{"formula": "CaAl2Sb2O7", "sg": "R-3, rhombohedral", "case": "temperature: 300", "xc": "Boltzmann equation in PBEsol", "PBEsol-BTE ⟨κ_lat⟩ at 300 K [W/mK]": 3.72, "lowest directional κ_L at 300 K from the PBEsol phonon Boltzmann transport equation [W/mK]": 2.57, "lattice thermal conductivity anisotropy κ_max/κ_min at 300 K (PBEsol, BTE)": 1.67, "average fractional linewidth Γ/ω at T = 300 K from the phonon BTE with PBEsol force constants [%]": 2.20, "coherence fraction κ_C/κ_L at 300 K (PBEsol, BTE) [%]": 5.68}
{"formula": "zinc-blende GaAs", "sg": "F-43m, cubic", "case": "temperature: 300", "lab value": "thermal conductivity = 0.455 W/(cm K)", "xc": "Boltzmann equation in PBEsol", "PBEsol-BTE ⟨κ_lat⟩ at 300 K [W/mK]": 38.04, "lowest directional κ_L at 300 K from the PBEsol phonon Boltzmann transport equation [W/mK]": 38.04, "lattice thermal conductivity anisotropy κ_max/κ_min at 300 K (PBEsol, BTE)": 1.00, "average fractional linewidth Γ/ω at T = 300 K from the phonon BTE with PBEsol force constants [%]": 0.70, "coherence fraction κ_C/κ_L at 300 K (PBEsol, BTE) [%]": 0.00}
{"formula": "ZnAlSbTe", "sg": "R3m, rhombohedral", "case": "temperature: 300", "xc": "Boltzmann equation in PBEsol", "PBEsol-BTE ⟨κ_lat⟩ at 300 K [W/mK]": 13.97, "lowest directional κ_L at 300 K from the PBEsol phonon Boltzmann transport equation [W/mK]": 13.51, "lattice thermal conductivity anisotropy κ_max/κ_min at 300 K (PBEsol, BTE)": 1.05, "average fractional linewidth Γ/ω at T = 300 K from the phonon BTE with PBEsol force constants [%]": 0.81, "coherence fraction κ_C/κ_L at 300 K (PBEsol, BTE) [%]": 0.34}
{"formula": "Ni4Nb2O9", "sg": "P-3c1, trigonal", "case": "temperature: 300, grain: 20", "xc": "Boltzmann equation in PBEsol", "remark": "without scattering by spins", "PBEsol-BTE ⟨κ_lat⟩ at 300 K [W/mK]": 5.61, "lowest directional κ_L at 300 K from the PBEsol phonon Boltzmann transport equation [W/mK]": 4.80, "lattice thermal conductivity anisotropy κ_max/κ_min at 300 K (PBEsol, BTE)": 1.25, "PBEsol mean LTC in 20 nm grains at 300 K from Boltzmann transport theory [W/mK]": 2.41}